First-principles data

Nb$_{4}$N$_{5}$ (I4/m), Hf$_\text{Nb}$, 25% Hf by HISS → D(E) averaged from about 0.4 eV below to about 0.4 eV above E$_{F}$ 0.112 states/eV per atom
Ag$_{5}$IrSc$_{6}$ (Immm) by hybrid DFT (HSE06) → D(E) averaged from about 0.4 eV below to about 0.4 eV above E$_{F}$ 0.561 states/eV per atom
Mo3RuFe8 (P3m1), neutral Mo vacancy (next to 12 Fe and 4 Mo), 36-atom cell by r2SCAN+rVV10 (remark: doubtful) → D(E) averaged from about 0.4 eV below to about 0.4 eV above E$_{F}$ 0.870 states/eV per atom, spin polarisation in the vicinity of the Fermi level -22.35 %, total magnetic moment per cell 61.99 μ_B, largest atomic spin magnetic moment 2.759 μ_B
ordered Hf$_{0.75}$Zr$_{0.25}$S$_{1.75}$Te$_{0.25}$ (P3m1), P$_\text{S}$ (site 4 of 7), 1 in 28 by r2SCAN+D3(BJ) → D(E) averaged from about 0.4 eV below to about 0.4 eV above E$_{F}$ 0.158 states/eV per atom
Ni$_{7}$Ru (Fm$\bar{3}$m), Cu$_\text{Ru}$, 1 in 4 by r2SCAN+rVV10 → D(E) averaged from about 0.4 eV below to about 0.4 eV above E$_{F}$ 1.048 states/eV per atom, spin polarisation in the vicinity of the Fermi level -60.87 %, total magnetic moment per cell 25.68 μ_B, largest atomic spin magnetic moment 1.443 μ_B
AlIn$_{2}$Mg$_{9}$ (P4/mmm), Ca$_\text{Mg}$ (site 1 of 4), 1 in 36 by DFT (r2SCAN) → D(E) averaged from about 0.4 eV below to about 0.4 eV above E$_{F}$ 0.392 states/eV per atom
Ga$_{3}$PtSr$_{3}$Ge$_{2}$ (P31m), V$_\text{Ge}^{×}$, 27-atom cell by DFT (PBEsol) → D(E) averaged from about 0.4 eV below to about 0.4 eV above E$_{F}$ 0.380 states/eV per atom
Ga$_{3}$PtMg$_{3}$Ge$_{2}$ (P$\bar{6}$2m) by GAM → D(E) averaged from about 0.4 eV below to about 0.4 eV above E$_{F}$ 0.297 states/eV per atom
ZnFeLa$_{2}$C (P4/mmm), Ga$_\text{Zn}$, 16.7% Ga by DFT (PBEsol) (remark: doubtful) → D(E) averaged from about 0.4 eV below to about 0.4 eV above E$_{F}$ 0.708 states/eV per atom, spin polarisation in the vicinity of the Fermi level -3.70 %, total magnetic moment per cell 0.172 μ_B, largest atomic spin magnetic moment 0.922 μ_B
Pd$_{9}$Hf$_{2}$La (P4/mmm) by HSEsol → D(E) averaged from about 0.4 eV below to about 0.4 eV above E$_{F}$ 0.103 states/eV per atom
Ru$_{2}$Ca$_{2}$O$_{7}$ (I4$_{1}$/amd), Ga$_\text{Ca}$, 1 in 8 by DFT (PBEsol) → D(E) averaged from about 0.4 eV below to about 0.4 eV above E$_{F}$ 0.542 states/eV per atom
TaY$_{6}$O$_{12}$ (R$\bar{3}$), S$_\text{O}$ (next to 4 Y), 8.33% S by DFT (PBEsol) → D(E) averaged from about 0.4 eV below to about 0.4 eV above E$_{F}$ 0.171 states/eV per atom
nickel monoaluminide (P$\bar{3}$m1), In$_\text{Al}$ (next to 9 Al and 3 Ni), 1 in 27 by TM → D(E) averaged from about 0.4 eV below to about 0.4 eV above E$_{F}$ 0.935 states/eV per atom
A15 trivanadium silicide (Pm$\bar{3}$n), Be$_\text{Si}$, 1 in 8 by DFT (r2SCAN) → D(E) averaged from about 0.4 eV below to about 0.4 eV above E$_{F}$ 1.218 states/eV per atom
A15 AuTi$_{3}$, Ir$_\text{Au}$, 1 in 8 by OFR2 → D(E) averaged from about 0.4 eV below to about 0.4 eV above E$_{F}$ 1.115 states/eV per atom
Au$_{3}$Pd$_{4}$Y (Pmma), Pt$_\text{Au}$ (site 2 of 3), 1 in 12 by r2SCAN+rVV10+SOC → D(E) averaged from about 0.4 eV below to about 0.4 eV above E$_{F}$ 0.364 states/eV per atom
IrAgCu6 (P4/mmm), Cd substituting for Ag, 1 in 4 by r2SCAN+SOC → D(E) averaged from about 0.4 eV below to about 0.4 eV above E$_{F}$ 0.528 states/eV per atom
Si$_{7}$C (Cm) by DFT (PBEsol) (remark: doubtful: it relaxed to a cell whose proportions differ from the given one's by over 8%) → D(E) averaged from about 0.4 eV below to about 0.4 eV above E$_{F}$ 0.109 states/eV per atom
AlFe$_{2}$B$_{2}$ MAB phase, Zn$_\text{Al}$, 20% Zn by DFT (PBEsol) → D(E) averaged from about 0.4 eV below to about 0.4 eV above E$_{F}$ 0.496 states/eV per atom, spin polarisation in the vicinity of the Fermi level -4.30 %, total magnetic moment per cell 12.08 μ_B, largest atomic spin magnetic moment 1.231 μ_B
Ir$_{2}$TiCaGe (I$\bar{4}$m2) by HISS → D(E) averaged from about 0.4 eV below to about 0.4 eV above E$_{F}$ 0.439 states/eV per atom
Hf$_{3}$BaN$_{4}$ (P6$_{3}$/mmc) by r2SCAN+SOC → D(E) averaged from about 0.4 eV below to about 0.4 eV above E$_{F}$ 0.261 states/eV per atom
Ag5Te2S (C2/c) by WC → D(E) averaged from about 0.4 eV below to about 0.4 eV above E$_{F}$ 0.393 states/eV per atom
GaTi$_{2}$ (Cmcm), Zr$_\text{Ti}$ (next to 4 Ga and 8 Ti), 1 in 24 by HSEsol → D(E) averaged from about 0.4 eV below to about 0.4 eV above E$_{F}$ 0.617 states/eV per atom
Ga$_{2}$ZnAuCa (Imm2), V$_\text{Ga}^{×}$ (5-fold site), 25-atom cell by hybrid DFT (HSE06) → D(E) averaged from about 0.4 eV below to about 0.4 eV above E$_{F}$ 0.344 states/eV per atom